Mn4Pd3Cu [P4/mmm] by r²SCAN (remark: not the ground state) -> largest spin moment on one atom 4.233 μB
MnGe$_2$I$_6$ [C2/m, monoclinic], at the lattice parameters of MgGe$_2$I$_6$ by HISS -> largest spin moment on one atom 4.736 μB
Mg$_2$Sc$_2$MoWO$_8$ [C2/m, monoclinic], under uniaxial strain of +1.5% in the [010] direction, other dimensions fixed by GGA-PBEsol (remark: not the ground state) -> largest spin moment on one atom 0.971 μB, energy relative to the unstrained cell 2.392 meV/atom, uniaxial stress, positive in tension 4.438 GPa
CsNaCrCl6 [P312] by HSE12s -> largest spin moment on one atom 2.960 μB
ZrMn$_2$O$_6$ [P$\bar{3}$1m, trigonal], under an applied pressure of 2.5 GPa by LDA (remark: not the ground state) -> largest spin moment on one atom 2.341 μB
Cd$_2$MnI$_5$Cl [Cm, monoclinic], under uniaxial strain of +3% in the [100] direction, other dimensions fixed by LDA+U -> largest spin moment on one atom 4.556 μB
ilmenite NiTiO$_3$, uniaxial [1$\bar{1}$00] strain of +1.5% by LDA (remark: not the ground state) -> largest spin moment on one atom 1.496 μB [experiment: unstrained NiTiO3 (R-3): ordered moment 2.3 μB (for Ni, neutron diffraction)]
BaMnSn [P4/nmm, tetragonal] by r²SCAN -> largest spin moment on one atom 4.393 μB